Computed values

Within r2SCAN+rVV10//rev-vdW-DF2, Ti(C6H6)2(g) + 2 SiCl4(g) + 4 H2(g) → TiSi2(s) + 2 C6H6(g) + 8 HCl(g) (remark: this method missed its lab check, putting depositions too far uphill) is found to have an E_elec(products) − E_elec(reactants) of 4.84 eV, a Gibbs free energy of reaction at 200 °C and 1 bar partial pressure of each gas of 2.61 eV, a Gibbs free energy of reaction at 300 °C and 1 bar partial pressure of each gas of 2.15 eV and a Gibbs free energy of reaction at 400 °C and 1 bar partial pressure of each gas of 1.68 eV.

An O atom (bonded to 2 Ga and 1 Zn; 2.88 Å from the defect) at an O vacancy holding two H (charge 0; as two H on metals; the missing O was bonded to 2 Ga and 1 Zn; nearest metals Ga at 1.7 Å, Ga at 1.9 Å, Zn at 2.0 Å, Zn at 3.8 Å and In at 3.9 Å) in amorphous InGaZnO4 was studied in r2SCAN (remark: such values missed their lab check; a learned potential made the glass), where its ¹⁷O C_Q equals 4.84 MHz and its electric-field-gradient (EFG) asymmetry η equals 0.69.

Within r2SCAN+rVV10, the reaction OH* + aniline → NHPh* + H2O on wurtzite-phase ZnO(0001) hydroxylated to a coverage of 5.6 bridge-bonded OH per nm² (1.08 nm² cell) (remark: the polar slab has an unscreened field) is found to have a length of the new Zn-N bond in the product of 2.00 Å.

Within r2SCAN, an In atom (bonded to 5 O; 2.83 Å from the defect) at an O vacancy holding two H (charge +2; as one H on metal and a hydroxyl; the missing O was bonded to 1 In, 1 Ga and 2 Zn; nearest metals Zn at 1.8 Å, Zn at 2.0 Å, Ga at 2.2 Å, In at 2.9 Å and Zn at 3.3 Å) in amorphous mixed oxide of indium, gallium and zinc in the atomic proportions 2:1:2 (remark: such values missed their lab check, which had only other elements; a learned potential made the glass) is found to have a C_Q (e²qQ/h) of ¹¹⁵In of 216 MHz and an electric-field-gradient (EFG) asymmetry η of 0.82.

H3PO4-mediated Si–O bond scission in the SiO2 model cluster Si(OH)2F-OSi(OH)3 in water (3 further explicit waters, etchant at 1 mol/L, associative path) was studied in PBE0-D3(BJ)/SMD//B3LYP-D4 (remark: this method missed its lab check), where its ΔG‡ at 25 °C (maximum rise in G from the reactants or any prior minimum) equals 52.1 kJ/mol and its base-10 logarithm of the per-bond Eyring rate in s⁻¹ at 25 °C and an etchant concentration of 1 mol L⁻¹ equals 3.7.

Within RPBE//r2SCAN+rVV10, the reaction 1/2 F2(g) → F(surface) on initially bare W(110), after adsorbing 10.6 F per nm² (0.85 nm² cell) (remark: r2SCAN+rVV10 missed its lab check) is found to have an avg. reaction energy, zero to current coverage of -3.53 eV and an incremental reaction energy, averaged from 7.1 per nm² up to this coverage of -3.49 eV.

Within r2SCAN+rVV10, La-substituted wurtzite Al0.75Sc0.25N (4.17% cation-site substitution) (stress-free, one quasi-random Al34Sc12La2N48 cell) (remark: this method missed its lab check) is found to have a high-frequency dielectric constant perpendicular to the c axis of 5.05 and an electronic contribution-only relative permittivity ε∞,33, 3 ∥ c of 5.19.

splitting of chemisorbed SiClI into adsorbed SiCl and an iodine adatom on Si-terminated MoSi2(112) with the tetragonal structure was studied in rev-vdW-DF2, where its TS Si···I distance (bond cleavage) equals 2.63 Å, its absolute value of the transition-state imaginary frequency, frozen slab equals 13 cm^-1, its transition-state net Bader charge of the adsorbate equals -0.27 e and its ΔE_ZPE‡ for the forward reaction equals -0.01 eV.

the reaction C2* → 2 C* on Si-terminated ZrSi2(021) (axes c < a < b) was studied in optB88-vdW//rev-vdW-DF2 (remark: not checked against measurements), where its energy change of the surface reaction, each species adsorbed on its own equals -0.55 eV.

Within HSE06, a substitutional Ru impurity at the Nb site in rhombohedral NbLiO3 in R3c, No. 161 is found to have a shortest Ru–O separation, defect charge 0 of 1.86 Å, a Ru off-site displacement, q = 0 of 0.08 Å, a shortest Ru–O separation, defect charge -1 of 1.87 Å, a Ru off-site displacement, q = -1 of 0.13 Å, a shortest Ru–O separation, defect charge -2 of 1.99 Å and a Ru off-site displacement, q = -2 of 0.17 Å.

Within r2SCAN, an In atom (neighbours O at 2.09, 2.10, 2.12, 2.23 and 2.36 Å; nearest metal In at 3.07 Å; 4.68 Å from the defect) at an O vacancy (charge +1; the missing O was bonded to 3 In and 1 Ga; nearest metals Ga at 1.8 Å, In at 2.3 Å, In at 2.4 Å, In at 3.2 Å and In at 3.7 Å) in amorphous In-Ga-O with In:Ga = 3:1 (remark: a learned potential made the glass; it may ionize in a larger cell; this form is never the stable one in HSE06) is found to have a s-orbital spin population in the atom's PAW sphere of 0.004 electrons, a l = 1 projected spin population in the atom's PAW augmentation sphere of 0.002 electrons and a l = 2 spin population in the atom's PAW augmentation sphere of 0.001 electrons.

Within r2SCAN+rVV10, the band of the Si-C stretch of CH3 bonded to Si (mixed with the motion of the slab's own bonds; 4 modes per cell) on amorphous SiO2 with 4.1 Si-CH3 per nm² (1.5 nm² cell) (remark: such values missed their lab check in r2SCAN+rVV10; one small patch, and a learned potential made the glass; less sure, as it couples to atoms that were held) is found to have a harmonic freq. (intensity-weighted avg.) of 775 cm^-1 and a harmonic frequency of the deuterated isotopologue (D replacing H) of 697 cm^-1.

Within r2SCAN on r2SCAN+rVV10 geometries, an N atom (bonded to N and C, and to Rh of the surface) of intact adsorbed benzotriazole on clean Rh(111) surface (coverage 1.01 per nm²) is found to have a Bader charge on N in the ground state of -0.67 e, a Bader charge of N with the core hole (hole charge included) of -0.82 e and an adsorbate's uptake of Bader electrons in response to core ionisation (overstates the charge transfer) of 0.90.

Within transition-state theory on r2SCAN+rVV10, 3-hexyne adsorbed on bare Mo(110) (1.12 nm² cell, gas at 10 Pa) is found to have a lg θeq for molecular adsorption at 250 °C, with no reactions considered of 0.0.

an isolated pair of neutral C and Cu atoms (lowest electronic state found, head-on collision, by centre-of-mass energy) was studied in scalar-relativistic LDA (remark: not checked against measurements), where its closest-approach distance at 1000 eV equals 0.3467 Å and its closest-approach distance at 3000 eV equals 0.2142 Å.

Within HSE06 ΔSCF, an O atom (bonded to 1 H at 0.99 Å, 2 Zn at 2.03 to 2.06 Å and 1 In at 2.23 Å; bonded to the added H; 3.0 Å into the amorphous InGaZnO4 from the interface) at interstitial H (charge +1; 2.2 Å into the amorphous InGaZnO4 from the interface) in a stack of all-amorphous Al2O3-on-InGaZnO4 stack (remark: atoms' shifts narrowly missed their lab check; one small model of the interface; includes a wider rearrangement of the stack) is found to have a ΔEB(O 1s) referenced to the average line position inside the a-InGaZnO4 layer without the defect of 1.89 eV.